amorphous SiO2 of low density, one triplet O2 molecule, at one cell's lowest site, centred 3.13 Å from the nearest atom of the undisturbed glass, closest contact O to O 3.13 Å, at rest; r2SCAN+rVV10 (remark: the glass is a bond-switching model; the search can miss sites where the gas takes an electron or reacts); Bader charge of the molecule: -0.01 e; share of the free molecule's spin that stays on it: 1; bond length in the molecule: 1.224 Å; largest displacement of an atom of the glass: 0.03 Å; strain energy of the glass: 0.00 eV
amorphous gallium zinc oxide (1:1 Ga:Zn) with one O replaced by F, O site originally coordinated by Ga (1.91 Å) and three Zn (1.98, 2.00 and 2.02 Å); r²SCAN (remark: a learned potential made the glass; not checked against measurements; one site in one model; in a larger cell the conduction band may take its electrons); transition level below conduction band (+1/-1): -0.91 eV
bare amorphous InGaZnO4, etch step CH3Cl(g) → CH3 (on 1 O) + Cl (on 2 Zn) (CH3Cl breaking its C-Cl bond), 1.16 nm² cell; transition-state theory on r2SCAN+rVV10 (remark: not checked against measurements; one patch of a glass that a learned potential made); log10 of the rate of crossing the barrier in s⁻¹ (from the gas at 1 Torr, per free site, 600 °C): 4.5; log10 of the rate constant of crossing the barrier in s⁻¹ (from the adsorbed state, 25 °C): 2.9; log10 of the rate constant of crossing the barrier in s⁻¹ (from the adsorbed state, 250 °C): 6.8; log10 of the rate constant of crossing the barrier in s⁻¹ (from the adsorbed state, 600 °C): 9.0
Al_Ga with an additional F near the a-SiO2/a-InGaZnO4 interface, model 2, at a depth of 6.4 Å in amorphous InGaZnO4 from interface 1; TASK (remark: one site in one model; one charge is only metastable; includes a wider rearrangement of the stack; an unsure charge correction; its depth differs with its charge; the same calculation in HSE06 missed its lab check); transition level above valence band of amorphous InGaZnO4 (+3/+2): -1.08 eV
gas-phase dissociation GaMe2(SH)⁺ → GaMe(SH) + CH3⁺; ωB97M-V//ωB97X-D3(BJ) (remark: not checked against measurements); dissociation energy at 0 K: 3.99 eV
the gas-phase dissociation c-C4H6F2 → C4H6F (SMILES F[C]1CCC1) + F, parent molecule: 1,1-difluorocyclobutane; PBE0-D3(BJ)//ωB97X-D3(BJ) (remark: not checked against measurements); bond dissociation energy at 0 K: 5.07 eV
NiSi2 (space group Fm-3m), B on Ni's site; RPBE (remark: not checked against measurements; the real crystal may never be dilute in its defects); formation energy relative to that of B's most stable site (extreme Ni-rich limit, where a native defect costs no energy): 0.74 eV; formation energy relative to that of B's most stable site (extreme Si-rich limit, where a native defect costs no energy): 0.00 eV; formation energy relative to that of B's most stable site (chemical potentials midway between their two extremes): 0.00 eV
rock-salt GaN doped with 20.8 at.% Sc (cation basis), relaxed lattice parameters and positions (zero stress), one Ga38Sc10N48 SQS, no configurational averaging; LDA (remark: the same calculation in HSE06 missed its lab check); calculated band gap (counting any defect levels): 1.5 eV